Q: What does PBEsol on HSE06 geometries give for the Ca–H complex (Ca_Al–H_i) in wurtzite aluminum nitride [P63mc] (charge +1, spin 1/2, about C1 symmetry, nucleus: H with 1 N at 1.03 Å, part of the defect, 4.69 Å from the atom with the most spin)?
A: The isotropic hyperfine constant a of the ¹H nucleus is 0.43 MHz, the ¹H anisotropic hyperfine constant b (A∥ = a + 2b) is 0.79 MHz and the site spin magnetisation (Voronoi-cell integration) is 0.001 electrons.

Q: What does HSE give for the O–H complex (O_N–H_i) in cubic boron nitride (BN) [F-43m] (charge +1, spin 1/2, about C3v symmetry, nucleus: H with 1 O at 1.14 Å and 1 B at 1.22 Å, part of the defect and with the most spin) (remark: this charge is never the stable one)?
A: The isotropic hyperfine constant a of the ¹H nucleus is 431 MHz, the ¹H anisotropic hyperfine constant b (A∥ = a + 2b) is 53.0 MHz, the site spin magnetisation (Voronoi-cell integration) is 0.287 electrons, the s-orbital spin population in the atom's PAW sphere is 0.108 electrons and the atomic p spin population ρ_p (PAW sphere) is 0.043 electrons.

Task: estimate the r2SCAN on HSE06 geometries result for the Hf–H complex (Hf_Y–H_i) in cubic yttrium(III) oxide [Ia-3] (charge +1, spin 1/2, on the Y site with 6 O at a mean 2.28 Å, about C1 symmetry, nucleus: H with 6 O at 2.38 to 2.59 Å and 4 Y at 2.41 to 2.49 Å, part of the defect and with the most spin) (remark: this charge is never the stable one).
Answer: isotropic hyperfine constant a of the ¹H nucleus 1091 MHz, ¹H anisotropic hyperfine constant b (A∥ = a + 2b) 1.08 MHz and site spin magnetisation (Voronoi-cell integration) 0.581 electrons

Q: What does DD-PBE0 on HSE06 geometries give for the In–H complex (In_Sn–H_i) in rutile stannic oxide (charge +1, spin 1/2, about C1 symmetry, nucleus: H with 1 O at 0.98 Å, part of the defect, 3.47 Å from the atom with the most spin)?
A: The isotropic hyperfine constant a of the ¹H nucleus is 0.04 MHz, the ¹H anisotropic hyperfine constant b (A∥ = a + 2b) is 1.64 MHz and the site spin magnetisation (Voronoi-cell integration) is 0.000 electrons.